First-principles data

When an isolated pair of neutral Be and Ba atoms (lowest electronic state found) is calculated with scalar-relativistic r2SCAN, the highest occupied orbital energy (2.6 Å apart) is -2.42 eV.

We ran scalar-relativistic r2SCAN on a neutral Y atom interacting with a neutral Pd atom in vacuum (lowest electronic state identified) and found that its highest occupied orbital energy (1.3 Å apart) is -2.90 eV, its highest occupied orbital energy (1.4 Å apart) is -3.13 eV, its highest occupied orbital energy (1.5 Å apart) is -3.18 eV, its highest occupied orbital energy (1.6 Å apart) is -3.21 eV, its highest occupied orbital energy (1.8 Å apart) is -3.28 eV and its highest occupied orbital energy (2 Å apart) is -3.37 eV.